{"formula": "BiAs₃Se₆", "sg": "P2₁/m", "case": "Br_Se (site 2 of 6), 1 of 24 replaced", "xc": "HSE06 hybrid DFT", "remark": "doubtful: it includes the strain energy of another functional's geometry", "substitution energy [eV]": 0.2}
{"formula": "Zr₂NbMo₃N₆ (zirconium niobium molybdenum nitride)", "sg": "P312", "case": "Hf_Zr (site 1 of 2), 1 of 6 replaced", "xc": "DFT (PBEsol)", "remark": "doubtful: two programs disagree under PBEsol", "substitution energy [eV]": -0.1}
{"formula": "Cs₄Cl₃Br", "sg": "Cmmm", "case": "I_Cl (site 2 of 2), 1 of 12 replaced", "xc": "DFT (PBEsol)", "substitution energy [eV]": 0.7}
{"formula": "zinc silicate phase II", "case": "Nb_Si, 1 of 4 replaced", "xc": "r²SCAN+rVV10", "remark": "doubtful: a missing or small moment may come from starting with too little spin, or none", "substitution energy [eV]": 2.7}
{"formula": "Ca₂ZnNAs", "sg": "P4/mmm", "case": "Si_As, 1 of 6 replaced", "xc": "PET-OMat-S (machine-learned potential)", "substitution energy [eV]": 1.9}
{"formula": "hexagonal lithium peroxide", "case": "Cr_Li (site 1 of 2), 1 of 36 replaced", "xc": "OFR2", "remark": "doubtful: it includes the strain energy of another functional's geometry", "substitution energy [eV]": 1.2}
{"formula": "zinc telluride (ZnTe)", "sg": "P6₄22", "case": "C_Zn, 1 of 12 replaced", "xc": "PET-OMat-S (machine-learned potential)", "substitution energy [eV]": 5.4}
{"formula": "C15 NbCr₂", "case": "Sn_Cr, 1 of 16 replaced", "xc": "HSE06 hybrid DFT", "substitution energy [eV]": -0.9}